crystal & space group & system & method & result \\
\hline
SnMo$_{2}$TiS$_{8}$ & C2/m & (001) biaxial strain, ε$_{∥}$ = +1.6%, ε$_{⊥}$ = 0 & PET-OMat-S (machine-learned potential) & E$_{strain}$ 3.787 meV atom⁻¹; average in-plane stress (tensile positive) 1.752 GPa \\
Ba2OI2 & Cmmm & +2% uniaxial strain along [010], other dimensions held & WC & E$_{strain}$ 1.497 meV atom⁻¹; longitudinal stress in uniaxial tension (+) or compression (−) 0.713 GPa \\
Hg$_{2}$PI & R3m & uniaxial strain ε = -2.4% along [11$\bar{2}$0] & PBE+D3(BJ) & E$_{strain}$ 1.786 meV atom⁻¹; longitudinal stress in uniaxial tension (+) or compression (−) -0.856 GPa \\
ReMoS$_{4}$ & - & two-dimensional (2D) nanosheet, both in-plane lattice constants changed by -0.8% & MACE-MPA-0 (machine-learned potential) & E$_{strain}$ 2.467 meV atom⁻¹; average in-plane stress σ$_{2D}$ (+ tensile, − compressive) -1.662 N/m \\
Ge2PtS3Se3 & - & sheet, +0.5% biaxial strain in its plane & PBE & E$_{strain}$ 0.463 meV atom⁻¹; average in-plane stress σ$_{2D}$ (+ tensile, − compressive) 0.509 N/m \\
ordered Ti$_{0.5}$Zr$_{0.5}$S$_{2}$ & P3m1 & uniaxial strain ε = +0.75% along [11$\bar{2}$0] & PET-MAD-S 1.6+D3(BJ) (machine-learned potential) & E$_{strain}$ 0.459 meV atom⁻¹; longitudinal stress in uniaxial tension (+) or compression (−) 0.940 GPa \\
Os & P6$_{3}$/mmc & uniaxial strain ε = -2% along [11$\bar{2}$0] & PET-OMat-S (machine-learned potential) & E$_{strain}$ 11.21 meV atom⁻¹; longitudinal stress in uniaxial tension (+) or compression (−) -13.02 GPa \\
elpasolite-type InAgCs$_{2}$F$_{6}$ & - & uniaxial strain ε = -1.5% along [001] & r2SCAN & E$_{strain}$ 0.773 meV atom⁻¹; longitudinal stress in uniaxial tension (+) or compression (−) -0.786 GPa \\
Al$_{2}$GaAs$_{3}$ & P3m1 & (11$\bar{2}$0) plane strained biaxially by +1% & PET-OMAD-S (machine-learned potential) & E$_{strain}$ 1.916 meV atom⁻¹; average in-plane stress (tensile positive) 1.340 GPa \\
ordered W$_{0.5}$Mo$_{0.5}$S$_{2}$ & - & two-dimensional (2D) nanosheet, uniaxial ΔL/L$_{0}$ = +1% along the in-plane direction orthogonal to a shortest lattice vector & PBEsol & E$_{strain}$ 1.150 meV atom⁻¹; σ$_{2D}$ (uniaxial, tensile positive) 1.346 N/m \\
ordered Al$_{0.5}$Ga$_{0.5}$P & P$\bar{4}$m2 & (001) plane strained biaxially by -3% & GFN1-xTB (tight binding) & E$_{strain}$ 13.60 meV atom⁻¹; average in-plane stress (tensile positive) -3.439 GPa \\
Zr$_{4}$Hf$_{3}$N$_{7}$ & C2/m & (100) plane strained biaxially by +2% & PET-OMat-S (machine-learned potential) & E$_{strain}$ 12.07 meV atom⁻¹; average in-plane stress (tensile positive) 8.017 GPa \\
CdCl$_{2}$ & R$\bar{3}$m & (0001) biaxial strain, ε$_{∥}$ = +2%, ε$_{⊥}$ = 0 & PBE+D3 & E$_{strain}$ 4.871 meV atom⁻¹; average in-plane stress (tensile positive) 1.475 GPa \\
Ta2WMo2 & I4mm & -1.5% biaxial strain in the (001) plane & PET-OMat-S (machine-learned potential) & E$_{strain}$ 9.958 meV atom⁻¹; average in-plane stress (tensile positive) -6.513 GPa \\
ordered WS$_{1.5}$Se$_{0.5}$ & - & two-dimensional (2D) nanosheet, uniaxial ε = +1% along the shortest lattice translation & GFN1-xTB (tight binding) & E$_{strain}$ 1.014 meV atom⁻¹; σ$_{2D}$ (uniaxial, tensile positive) 1.065 N/m \\
InGaS2 & - & sheet, +3% biaxial strain in its plane & CHGNet 0.3.0 (machine-learned potential) & E$_{strain}$ 6.907 meV atom⁻¹; average in-plane stress σ$_{2D}$ (+ tensile, − compressive) 1.122 N/m \\
2H-AgCoO2 & P63/mmc & +0.75% biaxial strain in the (0001) plane & SevenNet-0 (machine-learned potential) & E$_{strain}$ 0.980 meV atom⁻¹; average in-plane stress (tensile positive) 1.764 GPa \\
ordered W$_{0.5}$Mo$_{0.5}$SeTe & P3m1 & uniaxial strain ε = -2.4% along [1$\bar{1}$00] & optB88-vdW & E$_{strain}$ 6.143 meV atom⁻¹; longitudinal stress in uniaxial tension (+) or compression (−) -3.352 GPa \\
TaNbAsP & Cm & +1.5% uniaxial strain along [010] & PBEsol & E$_{strain}$ 2.459 meV atom⁻¹; longitudinal stress in uniaxial tension (+) or compression (−) 3.409 GPa \\
FeCo6 & R-3m & +1.5% biaxial strain in the (0001) plane, other dimensions held & PET-OMat-S (machine-learned potential) & E$_{strain}$ 6.623 meV atom⁻¹; average in-plane stress (tensile positive) 6.229 GPa \\
NbO2 & I41/amd & -1.5% biaxial strain in the (001) plane, other dimensions held & SevenNet-l3i5 (machine-learned potential) & E$_{strain}$ 10.20 meV atom⁻¹; average in-plane stress (tensile positive) -9.210 GPa \\
Nb$_{5}$TaAs$_{3}$P$_{3}$ & Cm & +3.6% shear deformation between [010] and [001] & PET-OMat-S (machine-learned potential) & E$_{strain}$ 11.26 meV atom⁻¹; shear stress τ 5.902 GPa \\
hexagonal close-packed Ir & - & (0001) biaxial strain, ε$_{∥}$ = -3%, ε$_{⊥}$ = 0 & GFN1-xTB (tight binding) & E$_{strain}$ 46.22 meV atom⁻¹; average in-plane stress (tensile positive) -17.63 GPa \\
ZrSSe & P3m1 & uniaxial strain ε = +2.4% along [11$\bar{2}$0] & PET-OMAD-S+D3(BJ) (machine-learned potential) & E$_{strain}$ 4.025 meV atom⁻¹; longitudinal stress in uniaxial tension (+) or compression (−) 2.500 GPa \\